First-principles data

SrScSb (P4/nmm), neutral Sc-on-Sb antisite defect, 24-atom simulation cell, with respect to the elemental phases by r2SCAN meta-GGA => defect formation enthalpy ΔH_f 4.68 eV
Sc6S5 (C2/m), neutral S self-interstitial, S-rich limit, 33-atom supercell by PET-OMat-S (machine-learned potential) => defect formation enthalpy ΔH_f -3.63 eV
Hf2Pt3Ni3 (P63/mmc), neutral Pt-on-Hf antisite (site 2 of 2), 48-atom cell, from the pure elements by r2SCAN meta-GGA => defect formation enthalpy ΔH_f 4.03 eV
PdNi7Ge2Si6 (Pm), neutral Ge self-interstitial, 32-atom simulation cell, with respect to the elemental phases by r2SCAN meta-GGA => defect formation enthalpy ΔH_f 3.77 eV
YScCSe (P63mc), neutral vacancy on the Se sublattice, 32-atom simulation cell, with respect to the elemental phases by MS1 (remark: doubtful: it includes the strain energy of another functional's geometry) => defect formation enthalpy ΔH_f 3.92 eV
BaMoSbO6 (P312), neutral Ba self-interstitial, 27-atom simulation cell, with respect to the elemental phases by SCAN (remark: doubtful: it includes the strain energy of another functional's geometry) => defect formation enthalpy ΔH_f 1.71 eV
Ti4ZnN2 (Cmcm), neutral vacancy on the N sublattice, 42-atom simulation cell, with respect to the elemental phases by DFT (PBEsol) => defect formation enthalpy ΔH_f 4.63 eV
Ca6Ag16N (Im-3m), neutral vacancy on the Ag sublattice (12-fold site), 46-atom simulation cell, with respect to the elemental phases by PET-OMat-S (machine-learned potential) => defect formation enthalpy ΔH_f 0.78 eV
Pb2Cd2S3Te (P1), neutral F interstitial, 32-atom cell, from the pure elements by SevenNet-0 (machine-learned potential) => defect formation enthalpy ΔH_f -2.51 eV
UNi4Zn (F-43m), neutral U-on-Zn antisite defect, 24-atom simulation cell, with respect to the elemental phases by DFT (PBEsol) => defect formation enthalpy ΔH_f 0.77 eV
Cs2TeCl4Br2 (I4/mmm), neutral vacancy on the Cl sublattice, 36-atom simulation cell, with respect to the elemental phases by HSE06 hybrid DFT (remark: doubtful: it includes the strain energy of another functional's geometry) => defect formation enthalpy ΔH_f 1.74 eV
Ba2PdZn3Ga4 (P-4m2), neutral Ga-on-Zn antisite defect (4-fold site), 30-atom simulation cell, with respect to the elemental phases by HSE06 hybrid DFT (remark: doubtful: it includes the strain energy of another functional's geometry) => defect formation enthalpy ΔH_f -0.42 eV